DFT results

Compound; Case; Method; Remark; ¹⁷O quadrupolar coupling constant C_Q [MHz]
InGaZnO₄ in a low-density amorphous state at 5.53 g/cm³; "O atom (bonded to 2 Ga and 1 Zn; 3.85 Å from the defect) at interstitial H (charge -1; as a hydroxyl; nearest metals Ga at 2.4 Å, In at 2.6 Å, In at 2.7 Å, Ga at 2.7 Å and Ga at 2.9 Å)"; HSE06 on r2SCAN geometries; "such values missed their lab check; a learned potential made the glass; metals trap two of the electrons, and in HSE06 such forms are almost never as stable as charge +1"; 6.17